Crystal	Symmetry	Method	Calculated E_gap [eV]
Sc2AlGaN4	Cm	PBE0	2.93